tetragonal Nb1 Sb1 Si1 (P4/nmm, No. 129) | r²SCAN | electron occupation of the 5p subshell per antimony atom 3.2 | Sb 5p-band center vs. E_F (occupied states) -3.80 eV
hexagonal In5 Rh1 Y3 (P-62m, No. 189) | r²SCAN | electron occupation of the 5p subshell per indium atom 2.3 | In 5p-band center vs. E_F (occupied states) -2.54 eV
tetragonal ordered RuGe0.5Si0.5 (P4/mmm, No. 123) | r²SCAN | electron occupation of the 4d subshell per ruthenium atom 7.5 | Ru 4d-band center vs. E_F (occupied states) -3.33 eV | electron occupation of the 4s subshell per germanium atom 1.3 | Ge 4s-band center vs. E_F (occupied states) -10.09 eV | electron occupation of the 4p subshell per germanium atom 2.5 | Ge 4p-band center vs. E_F (occupied states) -5.38 eV
trigonal Ca1 Np2 O9 Rb3 (P3m1, No. 156) | r2SCAN+U | electron occupation of the 2p subshell per oxygen atom 4.7 | DOS-weighted average of E − E_VBM over occupied O 2p states -1.81 eV
NaMn(SO4)2 (C2/m) | r2SCAN+U | electron occupation of the 3d subshell per manganese atom 4.9 | DOS-weighted average of E − E_VBM over occupied Mn 3d states -3.62 eV | electron occupation of the 3p subshell per sulfur atom 1.2 | DOS-weighted average of E − E_VBM over occupied S 3p states -6.59 eV | electron occupation of the 2p subshell per oxygen atom 4.9 | DOS-weighted average of E − E_VBM over occupied O 2p states -3.40 eV
CoGaAl2 (Cmcm) | r²SCAN | electron occupation of the 3d subshell per cobalt atom 8.0 | Co 3d-band center vs. E_F (occupied states) -2.16 eV | electron occupation of the 4s subshell per gallium atom 1.1 | Ga 4s-band center vs. E_F (occupied states) -6.48 eV | electron occupation of the 4p subshell per gallium atom 2.1 | Ga 4p-band center vs. E_F (occupied states) -4.60 eV
tetragonal Au1 Pd2 Zn4 (I4/mmm, No. 139) | r²SCAN | electron occupation of the 4d subshell per palladium atom 9.6 | Pd 4d-band center vs. E_F (occupied states) -3.44 eV | electron occupation of the 5d subshell per gold atom 9.8 | Au 5d-band center vs. E_F (occupied states) -5.57 eV | electron occupation of the 3d subshell per zinc atom 10 | Zn 3d-band center vs. E_F (occupied states) -7.66 eV
Y4Ni3Bi8 (P-4m2) | r2SCAN+rVV10 | electron occupation of the 6p subshell per bismuth atom 3.5 | Bi 6p-band center vs. E_F (occupied states) -2.93 eV
monoclinic Cd2 Fr2 S1 Te2 (C2/m, No. 12) | r2SCAN+rVV10 | electron occupation of the 4d subshell per cadmium atom 10 | DOS-weighted average of E − E_VBM over occupied Cd 4d states -8.09 eV | electron occupation of the 5s subshell per tellurium atom 1.9 | DOS-weighted average of E − E_VBM over occupied Te 5s states -10.29 eV | electron occupation of the 5p subshell per tellurium atom 5.1 | DOS-weighted average of E − E_VBM over occupied Te 5p states -1.47 eV
Ba4SnI4 (C2/m) | r2SCAN+rVV10 | electron occupation of the 5p subshell per iodine atom 5.7 | DOS-weighted average of E − E_VBM over occupied I 5p states -4.38 eV
triclinic B2 Cu1 O6 Sn1 (P-1, No. 2) | r2SCAN+U | electron occupation of the 2p subshell per boron atom 1.0 | DOS-weighted average of E − E_VBM over occupied B 2p states -4.86 eV | electron occupation of the 2p subshell per oxygen atom 5.0 | DOS-weighted average of E − E_VBM over occupied O 2p states -3.27 eV
CaCrTeO6 (P-31c) | r²SCAN | electron occupation of the 3d subshell per chromium atom 3.9 | DOS-weighted average of E − E_VBM over occupied Cr 3d states -2.80 eV | electron occupation of the 5s subshell per tellurium atom 0.7 | DOS-weighted average of E − E_VBM over occupied Te 5s states -9.72 eV | electron occupation of the 5p subshell per tellurium atom 1.2 | DOS-weighted average of E − E_VBM over occupied Te 5p states -5.92 eV
Ni3Ir (Pm-3m) | r²SCAN | electron occupation of the 3d subshell per nickel atom 8.7 | Ni 3d-band center vs. E_F (occupied states) -2.48 eV | electron occupation of the 5d subshell per iridium atom 8.1 | Ir 5d-band center vs. E_F (occupied states) -3.37 eV
tetragonal ordered TiIn0.75Ga0.25 (P4/mmm, No. 123) | r²SCAN | electron occupation of the 4s subshell per gallium atom 1.1 | Ga 4s-band center vs. E_F (occupied states) -6.87 eV | electron occupation of the 4p subshell per gallium atom 2.4 | Ga 4p-band center vs. E_F (occupied states) -3.06 eV
rhombohedral Ag1 La1 O2 (R-3m, No. 166) | r²SCAN | electron occupation of the 4d subshell per silver atom 9.7 | DOS-weighted average of E − E_VBM over occupied Ag 4d states -2.36 eV | electron occupation of the 5d subshell per lanthanum atom 1.2 | DOS-weighted average of E − E_VBM over occupied La 5d states -2.13 eV | electron occupation of the 4f subshell per lanthanum atom 0.2 | DOS-weighted average of E − E_VBM over occupied La 4f states -1.07 eV
MgMnCrS4 (C2/c) | r²SCAN | electron occupation of the 3d subshell per manganese atom 5.2 | DOS-weighted average of E − E_VBM over occupied Mn 3d states -3.39 eV | electron occupation of the 3d subshell per chromium atom 4.6 | DOS-weighted average of E − E_VBM over occupied Cr 3d states -2.59 eV | electron occupation of the 3p subshell per sulfur atom 4.9 | DOS-weighted average of E − E_VBM over occupied S 3p states -3.28 eV
trigonal Al2 Si2 Sr1 (P-3m1, No. 164) | r²SCAN | electron occupation of the 3p subshell per aluminum atom 2.0 | Al 3p-band center vs. E_F (occupied states) -4.38 eV | electron occupation of the 3p subshell per silicon atom 3.5 | Si 3p-band center vs. E_F (occupied states) -2.61 eV
hexagonal Fe6 Hf1 Sn6 (P6/mmm, No. 191) | r²SCAN | electron occupation of the 5d subshell per hafnium atom 3.4 | Hf 5d-band center vs. E_F (occupied states) -2.25 eV | electron occupation of the 3d subshell per iron atom 6.8 | Fe 3d-band center vs. E_F (occupied states) -2.82 eV | electron occupation of the 5s subshell per tin atom 1.4 | Sn 5s-band center vs. E_F (occupied states) -8.02 eV
orthorhombic Ba1 Bi1 Sb1 (Cmcm, No. 63) | r2SCAN+rVV10 | electron occupation of the 5p subshell per barium atom 6.0 | Ba 5p-band center vs. E_F (occupied states) -13.72 eV | electron occupation of the 6s subshell per bismuth atom 1.9 | Bi 6s-band center vs. E_F (occupied states) -10.33 eV | electron occupation of the 6p subshell per bismuth atom 3.7 | Bi 6p-band center vs. E_F (occupied states) -1.77 eV
monoclinic C16H8Br2N2 (Cc, No. 9) | r2SCAN+rVV10 | electron occupation of the 2p subshell per carbon atom 2.7 | DOS-weighted average of E − E_VBM over occupied C 2p states -5.02 eV | electron occupation of the 1s subshell per hydrogen atom 0.7 | DOS-weighted average of E − E_VBM over occupied H 1s states -6.04 eV | electron occupation of the 2p subshell per nitrogen atom 3.5 | DOS-weighted average of E − E_VBM over occupied N 2p states -3.78 eV
monoclinic Bi1 C2 Na1 O6 (C2/c, No. 15) | r²SCAN | electron occupation of the 6s subshell per bismuth atom 1.9 | DOS-weighted average of E − E_VBM over occupied Bi 6s states -8.30 eV | electron occupation of the 6p subshell per bismuth atom 1.3 | DOS-weighted average of E − E_VBM over occupied Bi 6p states -4.44 eV | electron occupation of the 2p subshell per carbon atom 1.4 | DOS-weighted average of E − E_VBM over occupied C 2p states -6.00 eV
tetragonal Al2 B1 Co2 La1 (P4/mmm, No. 123) | r²SCAN | electron occupation of the 5d subshell per lanthanum atom 2.4 | La 5d-band center vs. E_F (occupied states) -2.42 eV | electron occupation of the 4f subshell per lanthanum atom 0.2 | La 4f-band center vs. E_F (occupied states) -1.71 eV | electron occupation of the 3d subshell per cobalt atom 7.9 | Co 3d-band center vs. E_F (occupied states) -2.13 eV
ilmenite CoTiO3 | r2SCAN+U | electron occupation of the 3d subshell per cobalt atom 7.2 | DOS-weighted average of E − E_VBM over occupied Co 3d states -2.54 eV | electron occupation of the 3d subshell per titanium atom 1.9 | DOS-weighted average of E − E_VBM over occupied Ti 3d states -3.70 eV | electron occupation of the 2p subshell per oxygen atom 5.0 | DOS-weighted average of E − E_VBM over occupied O 2p states -3.19 eV
C15H18N4O3 (P21) | r2SCAN+rVV10 | electron occupation of the 2p subshell per carbon atom 2.8 | DOS-weighted average of E − E_VBM over occupied C 2p states -5.50 eV | electron occupation of the 1s subshell per hydrogen atom 0.7 | DOS-weighted average of E − E_VBM over occupied H 1s states -5.61 eV | electron occupation of the 2p subshell per oxygen atom 4.3 | DOS-weighted average of E − E_VBM over occupied O 2p states -4.17 eV